DFT results

triclinic Ge2HfSiN4O2 (space group P1, triclinic); SevenNet-l3i5 (machine-learned potential) (remark: doubtful: the cell and its end members may not have kept one structure); energy of mixing ΔE_mix (reference states: GeSiN2O and GeHfN2O, both in space group Cm) 33.45 meV per atom
NbWS4 (space group P-6m2), neutral W-on-Nb antisite, 24-atom cell, from the pure elements; PET-OMAD-S (machine-learned potential) (remark: doubtful: it includes the strain energy of another functional's geometry); E_f 0.52 eV
LaLuO3 (space group P21/m); r2SCAN; electron band mass 1.29 m₀
orthorhombic CoMnCTe (space group Pmn21, orthorhombic), (1 0 0) surface, film thickness 8.8 Å; r2SCAN; magnetic moment per atom 0.62 μB/atom
palladium ditelluride, (10-10) film, ca. 10 Å thick; vdW-DF-cx; work function Φ 4.96 eV
fcc cobalt, (1 1 1) surface, film thickness 15.9 Å; PBEsol (remark: doubtful); work function Φ 4.33 eV [experimental value: Co (fcc, Fm-3m): work function 5 eV]
tetragonal tantalum tetratelluride (space group P4/mcc, tetragonal), (1 0 0) surface, film thickness 13.3 Å; PBEsol (remark: doubtful: it includes the strain energy of another functional's geometry); surface energy 0.18 J/m²
tetragonal TaNbC2 (space group P4/mmm, tetragonal), (1 1 0) surface, film thickness 4.4 Å; r2SCAN (remark: doubtful); density of electronic states g(E) within roughly 0.2 eV on either side of the Fermi level 0.370 states/eV per atom
2H-tin disulfide (space group P-3m1, trigonal), Sn-site In (InSn), 1 out of 9; SevenNet-0+D3(BJ) (machine-learned potential); ΔE_sub 0.16 eV
trigonal HfSbCl (space group P3m1, trigonal), sheet, 1L; PBE+D3(BJ); energy of cleavage 0.41 J/m²
sudovikovite (platinum diselenide), sheet, 3-layer; r2SCAN; ionization energy 5.13 eV
orthorhombic Sc2In2AlN5 (space group Imm2, orthorhombic), (0 1 0) surface, film thickness 9.2 Å; PBE; surface energy 0.82 J/m²
orthorhombic TiIrSi2 (space group Pmc21, orthorhombic); LDA+SOC (remark: doubtful: it includes the strain energy of another functional's geometry); ΔH_f -0.58 eV per atom
LaYTa2O8 (space group P2); PBEsol (remark: doubtful: it includes the strain energy of another functional's geometry); energy of mixing ΔE_mix (reference states: YTaO4 and LaTaO4, both in space group P2/c) 13.93 meV per atom
BeCdSn2P4 (space group I-4); PBE (remark: doubtful); ε(0) 14.7
trigonal VNbSe2S2 (space group P3m1, trigonal), Se-site Br (Br_Se) (next to 3 Nb), 1 out of 8; rev-vdW-DF2; unit-cell edge length a 3.365 Å; length of lattice vector c 12.02 Å; average distance from the dopant site to its 3 nearest neighbors 2.732 Å; ΔV_atom/V_atom 1.375 %